First-principles data

According to LDA, Zr4P2Se3S in Pm (remark: doubtful: it includes the strain energy of another functional's geometry) has a formation energy of -1.45 eV per atom.

According to LDA, monoclinic TiPtSSe$_3$ in Pm ((100) plane strained biaxially by +1.5%) has an average DOS within approximately ±0.2 eV of the Fermi level of 0.109 states/eV per atom.

At the TPSS level, GeSn9 in R3m shows an average DOS within approximately ±0.2 eV of the Fermi level of 0.071 states/eV per atom.

According to HSE06+D3, LaHBr2 in R3m has a ρ of 4.782 g/cm^3, a mean nearest-neighbour (NN) spacing of 2.711 Å, a lattice parameter along the a axis of 4.096 Å, a c-axis length of 21.49 Å and a mean Br-site bond distance (CN = 6) of 3.056 Å.

According to r2SCAN+rVV10, MgSc3FeCo in I4/mmm (remark: doubtful: the cells may be in different spin or electronic states, so their differences needn't come from the stated change) has an average DOS within approximately ±0.4 eV of the Fermi level of 0.456 states/eV per atom and a formation energy referenced to the P4/mmm phases of MgSc$_3$Co$_2$ and MgSc$_3$Fe$_2$ of 18.65 meV/atom.

At the MACE-MPA-0 (machine-learned potential) level, monoclinic ordered Sc$_{0.25}$In$_{0.25}$Al$_{0.5}$N in P2/m (remark: without LO-TO splitting) shows a highest Γ-point phonon frequency of 612 cm-1.

At the r2SCAN level, monoclinic ordered Mg$_{0.2}$Zn$_{0.8}$O in C2/m (remark: doubtful) shows a hole conductivity effective mass (directional harmonic mean) of 0.892 m_e.

According to HSE06+D3(BJ), HfTiSe2Te2 in P2/m (-1% uniaxial strain along [010]) has a volume of 24.2 Å3/atom.

At the PBEsol+D3(BJ) level, orthorhombic ordered Mg$_{0.25}$Zn$_{0.75}$Se$_{0.75}$Te$_{0.25}$ in Amm2 shows a calculated bandgap of 1.08 eV.

According to r2SCAN+rVV10, Ru2Ni in C2/c has an average DOS within approximately ±0.2 eV of the Fermi level of 0.992 states/eV per atom.

According to MS-B86bl, orthorhombic ordered In$_{0.2}$Al$_{0.8}$P$_{0.2}$As$_{0.8}$ in Imm2 has a volume of 23.9 Å3/atom.

According to SG4, monoclinic ordered HgS$_{0.25}$Se$_{0.75}$ in Cm has a formation energy of -0.16 eV per atom.

At the PBEsol level, BaSF6 in C2 shows a softest optical mode frequency at q = 0 (negative if unstable) of 49.38 cm-1, a mean clamped-ion dielectric constant of 2.428 and a n$_∞$ (orientational average) of 1.558.

According to r2SCAN+D3(BJ), orthorhombic CdBe$_3$S$_3$Se in Pmm2 has a low-frequency dielectric constant of 8.2.

At the r2SCAN level, orthorhombic ordered Cd$_{0.5}$Zn$_{0.5}$S$_{0.75}$Te$_{0.25}$ in Amm2 (under 4 GPa) shows a volume of 23.1 Å3/atom.

According to r2SCAN, tetragonal Sr$_2$MnO$_2$Cl$_2$ in I4/mmm has a softest optical mode frequency at q = 0 (negative if unstable) of 88.32 cm-1.

At the DD-RSH-CAM level, rhombohedral NaYBi$_2$O$_6$ in R3 shows a calculated minimum direct energy gap of 2.369 eV.

At the HSE06 level, InAsO2 in R-3m shows a formation energy of -0.99 eV per atom.

According to PET-OMat-S (machine-learned potential), orthorhombic AlBAsSb in Pmm2 (remark: without LO-TO splitting) has a highest Γ-point phonon frequency of 537 cm-1.

According to PBEsol, orthorhombic Ag$_2$HgSnS$_2$Te$_2$ in Fmm2 has a volume of 28.1 Å3/atom.

According to LDA, tetragonal Ti$_2$ZnGe in P4/mmm has a formation energy of -0.47 eV per atom.

At the DD-r2SCANH level, orthorhombic AgSbSe$_2$ in Pnma (with the lattice vectors of AgSbS$_2$) shows a calculated bandgap of 1.19 eV. When unstrained AgSbSe2 (Fm-3m) is measured, the band gap is 0.58 eV (298 K).

According to MACE-MPA-0 (machine-learned potential), cubic LiAgS in F$\bar{4}$3m has a formation energy of -0.50 eV per atom.

According to HSE06, monoclinic ordered In$_{0.75}$Al$_{0.25}$N in Cm (with the lattice vectors of Ga$_3$AlN$_4$) has a mean nearest-neighbour (NN) spacing of 1.717 Å and a mean In-site bond distance (CN = 3) of 2.072 Å.

At the r2SCAN+D4 level, KAg2PSe4 in I-42m shows a hole conductivity effective mass (directional harmonic mean) of 0.444 m_e.

According to PBEsol, V2CuC in R3m (on the lattice of V2RhC) has an average DOS within approximately ±0.2 eV of the Fermi level of 0.895 states/eV per atom, a ⟨v$_F$⟩ of 2.372 10⁵ m/s, a ħω_p (directional average) of 3.962 eV, a Drude ħω_p (ab-plane component) of 4.045 eV, a Drude plasma energy ħω_p along the c axis of 3.792 eV and a product of resistivity and electron mean free path, averaged over directions of 8.633 10⁻¹⁶ Ω m².

According to MACE-MPA-0 (machine-learned potential), trigonal WV$_5$N$_3$ in P3m1 has a volume of 10.7 Å3/atom.

At the MS2 level, tetragonal SrTa$_2$Pt$_2$ in I4/mmm (remark: doubtful: it includes the strain energy of another functional's geometry) shows a formation energy of -0.24 eV per atom.

According to LDA, tetragonal VGeBi in I4mm has a volume of 18.2 Å3/atom.

According to PBEsol, orthorhombic CaAg$_4$P$_2$ in Cmmm (under 10 GPa) (remark: without LO-TO splitting) has a highest Γ-point phonon frequency of 485 cm-1.

At the LDA level, orthorhombic Li$_3$SbSe$_2$Te$_2$ in Cmm2 shows an electron effective mass m* of 0.49 m_e.

According to HSE06, monoclinic CaAlInO$_4$ in P2$_1$/m has a calculated bandgap of 4.48 eV.